Simulation summary

SrTiO3 in Imma, #74, Ti-on-Sr antisite by r2SCAN with HSE06 band edges (remark: further charges may be stable; By its imaginary polar vibration the perfect crystal would distort at 0 K, and these numbers are for the undistorted form) => classical barrier for nonradiative hole capture in charge state +1 1.10 eV
Ca2ZrTiSi2O10 in P-1, Nb on Ti's site by r2SCAN with HSE06 band edges (remark: further charges may be stable) => classical barrier for nonradiative hole capture in charge state 0 2.43 eV
Ba4Nb2TeO12 in R3m, Fe on Nb's site, site 3a at 0 0 0.29 by r2SCAN with HSE06 band edges => classical barrier for nonradiative hole capture in charge state -4 1.22 eV, PL peak position for radiative hole capture by the -4 charge state 1.95 eV
InNbO4 in P2/c, interstitial In by r2SCAN with HSE06 band edges (remark: further charges may be stable) => classical barrier for nonradiative hole capture in charge state +1 1.17 eV
SrNb2O6 in P2_1/c, #14, Nb-on-Sr antisite by r2SCAN with HSE06 band edges (remark: further charges may be stable) => classical barrier for nonradiative hole capture in charge state +2 1.59 eV
Pb2NbO2(SeO3)2Cl in P21, Nb on Pb's site, site 2a at 0.31 0.45 0.52 by r2SCAN with HSE06 band edges (remark: further charges may be stable) => classical barrier for nonradiative hole capture in charge state +2 0.55 eV
WO(P2O7) in C2/m, #12, O interstitial by r2SCAN+rVV10 with HSE06 band edges => classical energy barrier to non-radiative electron capture by the defect in charge state +1 0.18 eV
Rb5LiO2Te in P4/mmm, #123, Rb-on-Li antisite by r2SCAN+rVV10 with HSE06 band edges => classical energy barrier to non-radiative electron capture by the defect in charge state +1 0.33 eV